First-principles data

Q: What does r2SCAN meta-GGA give for a (110)-oriented orthorhombic Ba₂ThO₄ surface (Pbam)?
A: The ionisation energy is 3.04 eV.

Q: What does r2SCAN meta-GGA give for a (320)-oriented orthorhombic ordered Mg₀.₅Cd₀.₅Se surface (Pna2₁)?
A: The E_surf is 0.42 J m⁻².

Task: estimate the r2SCAN+rVV10 result for Rb3V5O14 (P31m).
Answer: crystal density 3.65 g/cm³, energy above the convex hull of competing phases -10 meV per atom and E_coh 5.63 eV/atom

Q: What does r2SCAN+rVV10 give for a (100)-oriented sulvanite Cu₃NbTe₄ surface?
A: The E_surf is 0.56 J m⁻².

Task: estimate the r2SCAN meta-GGA result for cubic Cu₃Ga (Fm3̄m).
Answer: compression modulus 150 GPa

Q: What does HSE06 hybrid DFT give for KGe3As3 (Pnma)?
A: The calculated band gap is 1.16 eV.

Q: What does r2SCAN+rVV10 give for YCu2ScTe4 (P2/m)?
A: The net magnetization is 0.00 μB per atom.

Task: estimate the Boltzmann equation in r2SCAN+rVV10 result for rhombohedral HgGa₄Sb₄Te (R3m).
Answer: r2SCAN BTE coherent share of κ_lat at 300 K 3.39 %, mean relative spectral width of the phonon modes at 300 K from Boltzmann transport theory at the r²SCAN level 2.88 % and r²SCAN+rVV10 κ_l,avg at T = 300 K and grain size d = 20 nm 1.52 W/m-K

Task: estimate the DFT (PBEsol) result for orthorhombic Os₂Ge₃ (Pbcn) (temperature: 300).
Answer: maximum directional κ_lat at T = 300 K from the phonon BTE with PBEsol force constants 4.54 W/m-K, average lattice thermal conductivity of the isotopically pure crystal at 300 K (BTE, PBEsol) 3.93 W/m-K, 4ph share of the total scattering rate of heat-carrying phonons in a PBEsol phonon BTE calculation at 300 K 4.9 %, Λ_50 (PBEsol phonon BTE, 300 K) 59.5 nm, a-axis lattice thermal conductivity at 300 K (BTE, PBEsol) 3.35 W/m-K and b-axis lattice thermal conductivity κ_lat at 300 K (PBEsol, phonon BTE) 3.74 W/m-K

Q: What does r2SCAN meta-GGA give for zinc blende CdSe (F4̄3m) (gap: G0W0, wavelength: 589, thickness: 50)?
A: The calculated Kane energy at the minimum direct band gap is 10.20 eV.

Task: estimate the r2SCAN meta-GGA result for a (100)-oriented monoclinic Ba₂La₂O₅ surface (P2₁/c).
Answer: E_surf 0.88 J m⁻²

Task: estimate the r2SCAN+rVV10 result for a (11̄1)-oriented triclinic RbSbBrF₃ surface (P1̄).
Answer: E_surf 0.24 J m⁻²

Task: estimate the r2SCAN meta-GGA result for tetragonal Ba₃TiO₅ (I4/mcm).
Answer: heat of formation -3.18 eV/atom

Task: estimate the r2SCAN+rVV10 result for a (111)-oriented cubic ZrAuIn surface (F4̄3m) (remark: may be polar).
Answer: E_surf 1.68 J m⁻²

Task: estimate the r2SCAN meta-GGA result for a (102)-oriented monoclinic SrMo₂O₄(AsO₄)₂ surface (P2₁/c).
Answer: E_surf 0.51 J m⁻²

Task: estimate the r2SCAN meta-GGA result for Ba2ZnGe2O7 (P-421m).
Answer: volume 16.2 Å^3/atom

Q: What does Boltzmann equation in PET-MAD, on a structure that the potential relaxed and DFT didn't give for cubic TiOS (P2₁3) (temperature: 300)?
A: The coherence fraction κ_C/κ_L at 300 K (MLIP, BTE) is 4.74 %, the fractional four-phonon scattering rate Γ_4/Γ_tot of heat-carrying phonons at 300 K from the Boltzmann transport equation (BTE) using an ML interatomic potential is 2.9 %, the κ-weighted median phonon MFP (MLIP, BTE, 300 K) is 16.8 nm, the lattice thermal conductivity κ_a at 300 K (Boltzmann transport, ML potential) is 6.59 W/m-K, the phononic thermal conductivity κ_ph parallel to the crystallographic b axis at 300 K from the BTE with a machine learning potential (MLP) is 6.59 W/m-K and the c-axis phonon thermal conductivity κ_ph at T = 300 K (Boltzmann transport equation, MLFF) is 6.59 W/m-K.

Task: estimate the r2SCAN meta-GGA result for monoclinic SnGe₂O₆ (C2/c) (ISPIN = 1).
Answer: crystal density 5.00 g/cm³ and E_coh 4.88 eV/atom

Task: estimate the HSE06 hybrid DFT result for monoclinic Nd₅Pd₂O₁₂ (C2/m) (remark: 4f levels left out).
Answer: calculated smallest valence-to-conduction band separation at the same k-point 0.33 eV

Task: estimate the r2SCAN meta-GGA result for rhombohedral InGeCl₃ (R3c).
Answer: volume 31.1 Å^3/atom

Q: What does r2SCAN meta-GGA give for cubic Zr₃SnO₈ (P4̄3m)?
A: The lattice thermal conductivity along the a axis at 300 K from the Boltzmann transport equation with r2SCAN is 4.03 W/m-K, the r2SCAN lattice thermal conductivity κ_L in the b direction at 300 K from the phonon Boltzmann equation is 4.03 W/m-K, the κ_L along c at 300 K (r2SCAN-BTE) is 4.03 W/m-K, the phonon mean free path at 50% cumulative lattice thermal conductivity at 300 K (BTE, r2SCAN) is 4.5 nm, the Tr(κ_L)/3 of the isotopically pure material at 300 K (BTE, r2SCAN functional) is 4.05 W/m-K and the r2SCAN BTE 4ph share of heat-carrying phonon scattering at T = 300 K is 13.6 %.

Q: What does an optimally tuned hybrid (PBE-based) give for CsSb5S8 (Cm)?
A: The tuned amount of Fock exchange in the short range is 22.5 % and the spread of the WF selected for tuning is 2.20 Å².

Q: What does HSE06 hybrid DFT give for monoclinic BaMgCrF₇ (P2₁/c) (remark: without scattering by spins)?
A: The κ_ph(300 K) along a from HSE06 Boltzmann transport calculations is 1.58 W/m-K, the HSE06 phonon thermal conductivity in the b direction at 300 K from Boltzmann transport theory is 1.75 W/m-K, the κ_L,c (300 K, BTE, HSE06) is 2.05 W/m-K, the isotopically pure mean κ_L at 300 K (HSE06, BTE) is 1.80 W/m-K and the highest principal lattice thermal conductivity at 300 K from the Peierls–Boltzmann equation with the HSE06 hybrid functional is 2.08 W/m-K.

Task: estimate the r2SCAN+rVV10 result for a (221̄)-oriented monoclinic Au₂InTe₃ surface (Cc).
Answer: E_surf 0.38 J m⁻²